Relaxed structures from a DFT study of Ag at the (11-23)[1-100] symmetric tilt grain boundary in hcp Ru

They can include metastable forms and reference structures, such as a clean host or a free molecule. Learned potentials proposed many of the starting structures, and made any amorphous part.

A bicrystal and its third vector (AgRu155), relaxed in r2SCAN:
156
Lattice="7.0255 -5.8839 0.0035 7.0255 5.8839 0.0029 0.0118 -0.0013 26.063" pbc="T T T"
Ru 9.366 -3.168 0.005
Ru 7.024 2.721 0.001
Ru 1.207 0.242 0.579
Ru 5.892 0.242 0.58
Ru 10.573 0.241 0.576
Ru 6.913 -2.15 1.214
Ru 4.571 3.733 1.21
Ru 9.255 3.734 1.21
Ru 6.074 -4.636 1.685
Ru 3.732 1.247 1.689
Ru 8.417 1.247 1.688
Ru 4.515 -1.294 2.026
Ru 9.199 -1.295 2.037
Ru 6.858 4.588 2.03
Ru 8.397 -3.76 2.563
Ru 6.055 2.122 2.559
Ru 10.739 2.123 2.561
Ru 2.164 -0.337 3.08
Ru 6.848 -0.336 3.087
Ru 11.53 -0.338 3.087
Ru 6.062 -2.789 3.6
Ru 3.719 3.094 3.598
Ru 8.404 3.095 3.597
Ru 6.857 -5.283 4.086
Ru 4.516 0.605 4.08
Ru 9.2 0.605 4.08
Ru 3.723 -1.876 4.538
Ru 8.407 -1.877 4.55
Ru 6.064 4.009 4.54
Ru 2.162 1.54 5.035
Ru 6.845 1.543 5.031
Ru 11.529 1.541 5.032
Ru 1.385 -0.928 5.528
Ru 6.068 -0.929 5.534
Ru 10.753 -0.931 5.537
Ru 6.854 -3.407 6.021
Ru 4.513 2.478 6.02
Ru 9.194 2.478 6.02
Ru 3.722 -0.001 6.51
Ru 8.405 -0.007 6.513
Ru 13.093 -0.003 6.512
Ru 4.509 -2.485 6.998
Ru 9.196 -2.483 7.012
Ru 6.854 3.391 6.998
Ru 1.387 0.928 7.492
Ru 6.067 0.923 7.492
Ru 10.752 0.925 7.486
Ru 2.16 -1.542 7.983
Ru 6.848 -1.541 7.988
Ru 11.529 -1.541 7.988
Ru 6.063 -4.008 8.46
Ru 3.725 1.868 8.484
Ru 8.404 1.874 8.48
Ru 4.514 -0.614 8.937
Ru 9.197 -0.609 8.944
Ru 6.861 5.286 8.953
Ru 3.716 -3.095 9.418
Ru 8.405 -3.097 9.445
Ru 6.067 2.79 9.421
Ru 2.17 0.324 9.938
Ru 6.837 0.327 9.943
Ru 11.534 0.326 9.937
Ru 6.047 -2.119 10.455
Ru 10.732 -2.125 10.467
Ru 8.403 3.75 10.47
Ru 6.838 -4.651 10.926
Ru 4.526 1.314 10.982
Ru 9.217 1.297 10.992
Ru 3.738 -1.247 11.336
Ru 8.408 -1.223 11.316
Ru 6.064 4.623 11.343
Ru 4.541 -3.759 11.81
Ru 9.302 -3.771 11.84
Ru 6.917 2.149 11.815
Ru 1.21 -0.251 12.441
Ru 5.902 -0.216 12.435
Ru 10.582 -0.269 12.453
Ag 7.036 -2.838 13.035
Ru 4.709 3.156 13.045
Ru 9.361 3.155 13.017
Ru 3.489 -0.27 13.612
Ru 12.861 -0.252 13.624
Ru 8.168 -0.219 13.637
Ru 4.77 -3.773 14.224
Ru 7.154 2.147 14.248
Ru 9.53 -3.761 14.255
Ru 10.333 -1.249 14.729
Ru 8.008 4.621 14.721
Ru 5.664 -1.225 14.755
Ru 7.233 -4.653 15.144
Ru 4.855 1.295 15.071
Ru 9.545 1.312 15.081
Ru 3.339 -2.126 15.597
Ru 8.024 -2.12 15.616
Ru 5.668 3.748 15.594
Ru 2.538 0.324 16.128
Ru 7.235 0.325 16.122
Ru 11.902 0.322 16.126
Ru 5.666 -3.099 16.62
Ru 10.355 -3.097 16.646
Ru 8.004 2.789 16.642
Ru 4.874 -0.611 17.121
Ru 9.557 -0.616 17.127
Ru 7.21 5.285 17.111
Ru 8.008 -4.01 17.604
Ru 5.667 1.872 17.584
Ru 10.347 1.866 17.579
Ru 2.543 -1.543 18.076
Ru 7.224 -1.543 18.083
Ru 11.912 -1.544 18.081
Ru 3.32 0.923 18.578
Ru 8.004 0.921 18.571
Ru 12.684 0.927 18.572
Ru 4.876 -2.485 19.052
Ru 9.563 -2.487 19.067
Ru 7.218 3.389 19.066
Ru 0.979 -0.005 19.552
Ru 5.667 -0.008 19.551
Ru 10.349 -0.003 19.554
Ru 4.878 2.476 20.044
Ru 9.559 2.476 20.043
Ru 7.218 -3.408 20.05
Ru 3.319 -0.933 20.527
Ru 8.003 -0.931 20.537
Ru 12.687 -0.929 20.537
Ru 2.543 1.539 21.032
Ru 7.227 1.541 21.033
Ru 11.91 1.539 21.029
Ru 5.665 -1.879 21.521
Ru 10.349 -1.878 21.526
Ru 8.008 4.007 21.524
Ru 7.215 -5.285 21.984
Ru 4.872 0.603 21.984
Ru 9.556 0.603 21.984
Ru 8.01 -2.79 22.471
Ru 5.668 3.093 22.467
Ru 10.353 3.093 22.466
Ru 2.542 -0.339 22.977
Ru 7.224 -0.338 22.983
Ru 11.908 -0.338 22.984
Ru 5.675 -3.762 23.502
Ru 3.333 2.121 23.503
Ru 8.017 2.121 23.504
Ru 4.873 -1.297 24.028
Ru 9.557 -1.296 24.038
Ru 7.214 4.586 24.033
Ru 7.998 -4.638 24.379
Ru 5.655 1.245 24.376
Ru 10.34 1.246 24.374
Ru 7.159 -2.152 24.857
Ru 4.817 3.732 24.854
Ru 9.501 3.732 24.853
Ru 3.499 0.239 25.487
Ru 8.18 0.24 25.484
Ru 12.865 0.241 25.485
Ru 4.694 -3.169 26.06

A bicrystal and its third vector (AgRu51), relaxed in r2SCAN:
52
Lattice="4.6836 0 0.0053 -2.3418 5.8839 -0.0024 0.0292 0.001 26.1127" pbc="T T T"
Ru 1.21 0.248 0.581
Ru -0.111 3.74 1.211
Ru 3.736 1.254 1.689
Ru 2.173 4.598 2.029
Ru 1.374 2.13 2.561
Ru -0.174 5.553 3.084
Ru -0.961 3.103 3.595
Ru -0.165 0.608 4.083
Ru 1.383 4.017 4.542
Ru 2.163 1.552 5.032
Ru -0.954 4.964 5.532
Ru -0.169 2.487 6.019
Ru 3.726 0.003 6.515
Ru 2.172 3.399 7.005
Ru 1.388 0.934 7.493
Ru -0.179 4.357 7.98
Ru 3.723 1.882 8.47
Ru 2.178 5.29 8.952
Ru 1.386 2.805 9.438
Ru 2.167 0.322 9.946
Ru -0.976 3.768 10.464
Ru -0.167 1.271 10.913
Ru 1.384 4.662 11.33
Ru 2.256 2.105 11.849
Ru -1.118 5.656 12.445
Ag 0.029 3.059 13.057
Ru 1.177 5.648 13.672
Ru 2.486 2.095 14.264
Ru -1.327 4.654 14.784
Ru 0.225 1.263 15.199
Ru 1.034 3.759 15.65
Ru 2.574 0.313 16.168
Ru 3.356 2.796 16.675
Ru 2.564 5.281 17.162
Ru 1.019 1.872 17.643
Ru 0.237 4.347 18.134
Ru 3.354 0.924 18.621
Ru 2.57 3.389 19.108
Ru -1.326 5.877 19.597
Ru 0.227 2.476 20.095
Ru 1.012 4.953 20.582
Ru 2.579 1.542 21.082
Ru -1.325 4.006 21.571
Ru 0.224 0.597 22.031
Ru 1.02 3.092 22.518
Ru 0.233 5.544 23.032
Ru 3.368 2.12 23.553
Ru 2.568 4.588 24.082
Ru 1.006 1.246 24.425
Ru 0.168 3.73 24.903
Ru 3.534 0.238 25.537
Ru 2.372 2.717 26.112
